Simulation summary

At the PBEsol level, rhombohedral MgZn<sub>3</sub>S<sub>2</sub>Se<sub>2</sub> in R3m, No. 160 (under uniaxial strain of -1% in the [0001] direction) shows a static ε<sub>r</sub> of 9.

At the PBEsol level, hexagonal Al<sub>5</sub>C<sub>3</sub>N in P6<sub>3</sub>mc, No. 186 (+3% biaxial strain parallel to (10-10)) shows a static ε<sub>r</sub> of 17.